Crystal & Symmetry & Functional & Result \\
\hline
BiInTe3 & R3m & r2SCAN+rVV10 & density 6.41 g/cm³; energy above competing phases 29 meV/atom; cohesive energy 2.85 eV/atom \\
B$_2$BeCaO$_5$ & P2$_1$/c, monoclinic & r²SCAN & density 3.06 g/cm³; cohesive energy 6.55 eV/atom \\
BiF$_6$Fr & R-3, rhombohedral & r²SCAN & density 5.77 g/cm³; energy above competing phases -131 meV/atom \\
H$_2$ZnZr$_2$ & I4/mmm, tetragonal & r²SCAN & density 6.44 g/cm³; energy above competing phases 32 meV/atom; cohesive energy 3.98 eV/atom; states at Fermi level 0.44 per eV per atom \\
SbOBr & Pmn21 & r2SCAN+rVV10 & density 5.88 g/cm³; cohesive energy 3.49 eV/atom \\
CaCo$_2$Si$_2$ & I4/mmm, tetragonal & GGA-PBEsol & density 4.90 g/cm³; states at Fermi level 0.39 per eV per atom \\
AsScTe & P4/nmm, tetragonal & r2SCAN+rVV10 & density 6.22 g/cm³; energy above competing phases 40 meV/atom; cohesive energy 4.38 eV/atom; states at Fermi level 0.31 per eV per atom \\
Br$_2$Lu & P6$_3$/mmc, hexagonal & GGA-PBE & density 5.73 g/cm³; energy above competing phases 122 meV/atom; cohesive energy 3.84 eV/atom \\
AsOYZn & P4/nmm, tetragonal & r²SCAN & density 5.91 g/cm³; energy above competing phases -27 meV/atom; cohesive energy 4.86 eV/atom \\
thallium oxychloride & Pmmn, orthorhombic & r2SCAN+rVV10 & density 6.78 g/cm³; energy above competing phases -1 meV/atom; cohesive energy 3.06 eV/atom \\
B$_2$GeMo$_5$ & I4/mcm, tetragonal & r²SCAN & density 9.27 g/cm³; energy above competing phases 27 meV/atom; cohesive energy 5.87 eV/atom; states at Fermi level 0.60 per eV per atom \\
Ag$_2$KSb & Cmcm, orthorhombic & GGA-PBEsol & density 5.96 g/cm³; states at Fermi level 0.31 per eV per atom \\